Computed values

DFT (r2SCAN) gives RbZn<sub>4</sub>As<sub>3</sub> (space group P4/mmm, #123) a modulus of elasticity in shear of 22 GPa and a Young's modulus of 54 GPa.
r2SCAN+rVV10 gives Ba<sub>3</sub>CdO(100) surface (space group I4/mcm, #140) a γ<sub>surf</sub> of 0.54 J m⁻².
r2SCAN+D4 gives CuAlP<sub>2</sub>S<sub>6</sub> (space group P2<sub>1</sub>/c, #14) a density ρ of 2.86 g/cc and a ΔE vs. competing phases of -4 meV/atom.
DFT (r2SCAN) gives interstitial N (N<sub>i</sub>) in Hf<sub>3</sub>GeN (space group Cmcm, #63) a N–host binding energy for a single guest atom of 0.91 eV, a partial atomic volume of a single added N atom of 9.1 Å^3 and a total magnetic moment of the cell with one extra N atom relative to the pristine cell of 0.00 μB.
r2SCAN+rVV10 predicts that ThSiSe (space group I4/mmm) has a contribution of {001} to the surface area of the equilibrium crystal shape (ECS) of 48.2 %.
r2SCAN+rVV10 predicts that ScZr<sub>4</sub>Te<sub>8</sub> (space group R-3m, #166) has a ΔH<sub>f</sub> of -1.12 eV per atom.
DFT (r2SCAN) predicts that Co<sub>4</sub>SnSb<sub>12</sub> (space group Im-3, #204) has a volume of 22.4 Å^3/atom.
DFT (r2SCAN) predicts that Mo<sub>4</sub>Ni<sub>2</sub>N (space group Fd-3m, #227) has a magnetization M of 0.00 Bohr magnetons per atom.
DFT (r2SCAN) predicts that NaAsS<sub>2</sub>(0001) surface (space group R-3, #148) has a γ<sub>surf</sub> of 0.21 J m⁻².
DFT (r2SCAN) predicts that SrBi<sub>2</sub>(001) surface (space group P2<sub>1</sub>/m, #11) has an electron work function of 3.27 eV.
DFT (r2SCAN) predicts that TiNbIr2 (space group P4/mmm) has a ΔH<sub>f</sub> of -0.80 eV per atom.
DFT (r2SCAN) gives interstitial Be in TaPd5Au2 (space group I4/mmm) a Be–host binding energy for a single guest atom of -0.45 eV, a partial atomic volume of a single added Be atom of 11.8 Å^3 and a total magnetic moment of the cell with one extra Be atom relative to the pristine cell of 0.00 μB.
r2SCAN+rVV10 gives ZnIn<sub>2</sub>SeS<sub>3</sub> (space group P2/m, #10) a bulk modulus B of 45 GPa.
DFT (r2SCAN) predicts that Ni<sub>21</sub>Sb<sub>2</sub>P<sub>6</sub> (space group Fm-3m, #225) has a magnetization M of 0.00 Bohr magnetons per atom.
r2SCAN+rVV10 predicts that Sb<sub>3</sub>AsTe<sub>3</sub>(0001) surface (space group R-3m, #166) has a γ<sub>surf</sub> of 0.17 J m⁻².
hybrid DFT (HSE06) predicts that Nd5As2O10Cl (space group C2/m) (remark: 4f levels left out) has a calculated min. direct gap of 4.55 eV.
r2SCAN+U, with HSE06's ε∞ predicts that wolframite-type manganese molybdate has a maximum phonon frequency ω<sub>max</sub> at Γ (with NAC) of 874 cm⁻¹.
r2SCAN+rVV10 gives Cu<sub>2</sub>C<sub>5</sub>NH<sub>12</sub>Br<sub>3</sub> (space group P-1, #2) a ΔH<sub>f</sub> of -0.27 eV per atom.
r2SCAN+rVV10 predicts that Zr3Si (space group P42/n) has a modulus of elasticity in shear of 60 GPa and a Young's modulus of 153 GPa.
DFT (r2SCAN) gives Ti<sub>4</sub>GaN<sub>2</sub>(10-11) surface (space group P6<sub>3</sub>/mmc, #194) a γ<sub>surf</sub> of 2.06 J m⁻².
DFT (r2SCAN) predicts that SnBi (space group Fm-3m, #225) has a ΔH<sub>f</sub> of 0.10 eV per atom.
r2SCAN+U+rVV10 gives Cu<sub>3</sub>VO<sub>6</sub> (space group Cmc2<sub>1</sub>, #36) a ΔH<sub>f</sub> of -1.20 eV per atom.
DFT (r2SCAN) gives Ag<sub>2</sub>Nb<sub>4</sub>O<sub>11</sub> (space group Cc, #9) a density ρ of 6.09 g/cc, a ΔE vs. competing phases of 4 meV/atom and an energy of cohesion of 6.11 eV per atom.
DFT (r2SCAN) gives AgSi<sub>31</sub>B<sub>16</sub>P<sub>16</sub> (space group C2, #5) a ΔH<sub>f</sub> of -0.15 eV per atom.